Calculated properties

formula	space group	functional	result
Ba3AlSn3	C2/m	r2SCAN	second-order elastic constant C$_{46}$ 0.4 GPa
C6H6NNaO3S	P21/c	r2SCAN+rVV10	second-order elastic constant C$_{11}$ 28.6 GPa; second-order elastic constant C$_{12}$ 9.2 GPa; second-order elastic constant C$_{13}$ 7.8 GPa; second-order elastic constant C$_{22}$ 33.8 GPa; second-order elastic constant C$_{23}$ 14.6 GPa; second-order elastic constant C$_{33}$ 31.3 GPa
Ti3Ir2CuGa2Al	Amm2	r2SCAN	second-order elastic constant C$_{44}$ 88.2 GPa; second-order elastic constant C$_{55}$ 102 GPa; second-order elastic constant C$_{66}$ 100 GPa
CaSF	Cmce	r2SCAN	second-order elastic constant C$_{11}$ 114 GPa; second-order elastic constant C$_{12}$ 40.4 GPa; second-order elastic constant C$_{13}$ 40.4 GPa; second-order elastic constant C$_{22}$ 120 GPa; second-order elastic constant C$_{23}$ 59.8 GPa; second-order elastic constant C$_{33}$ 122 GPa
C$_{28}$H$_{28}$Cl$_2$Sn$_2$	P$\bar{1}$	r2SCAN+rVV10	second-order elastic constant C$_{24}$ 3.3 GPa; second-order elastic constant C$_{25}$ -0.9 GPa; second-order elastic constant C$_{26}$ 1.5 GPa; second-order elastic constant C$_{34}$ -2.2 GPa; second-order elastic constant C$_{35}$ 1.1 GPa; second-order elastic constant C$_{36}$ -1.0 GPa
BaRh$_2$F$_{12}$	P$\bar{1}$	r2SCAN+rVV10	second-order elastic constant C$_{24}$ 3.5 GPa; second-order elastic constant C$_{25}$ -2.1 GPa; second-order elastic constant C$_{26}$ -3.4 GPa; second-order elastic constant C$_{34}$ -5.6 GPa; second-order elastic constant C$_{35}$ 3.2 GPa; second-order elastic constant C$_{36}$ 4.5 GPa
Mn$_2$O$_3$Br	Pnma	r2SCAN+U	second-order elastic constant C$_{44}$ 76.6 GPa; second-order elastic constant C$_{55}$ 43.3 GPa; second-order elastic constant C$_{66}$ 32.2 GPa
Cu$_5$Sn$_2$S$_7$	C2	r2SCAN	second-order elastic constant C$_{11}$ 118 GPa; second-order elastic constant C$_{12}$ 65.7 GPa; second-order elastic constant C$_{13}$ 51.6 GPa; second-order elastic constant C$_{22}$ 101 GPa; second-order elastic constant C$_{23}$ 68.0 GPa; second-order elastic constant C$_{33}$ 114 GPa
BaZnAlF$_7$	P2$_1$/c	r2SCAN	second-order elastic constant C$_{11}$ 98.1 GPa; second-order elastic constant C$_{12}$ 45.8 GPa; second-order elastic constant C$_{13}$ 55.3 GPa; second-order elastic constant C$_{22}$ 151 GPa; second-order elastic constant C$_{23}$ 51.9 GPa; second-order elastic constant C$_{33}$ 102 GPa
Tl$_6$SI$_4$	P4/mnc	r2SCAN+rVV10	second-order elastic constant C$_{11}$ 27.0 GPa; second-order elastic constant C$_{12}$ 9.8 GPa; second-order elastic constant C$_{13}$ 9.1 GPa; second-order elastic constant C$_{33}$ 31.7 GPa; second-order elastic constant C$_{44}$ 11.1 GPa; second-order elastic constant C$_{66}$ 12.1 GPa
MgNi$_2$Ga$_2$	P$\bar{3}$m1	r2SCAN	second-order elastic constant C$_{11}$ 179 GPa; second-order elastic constant C$_{12}$ 65.2 GPa; second-order elastic constant C$_{13}$ 66.1 GPa; second-order elastic constant C$_{33}$ 302 GPa; second-order elastic constant C$_{44}$ 37.2 GPa; second-order elastic constant C$_{14}$ 0.3 GPa
SrPdF$_6$	R$\bar{3}$	r2SCAN	second-order elastic constant C$_{15}$ 11.7 GPa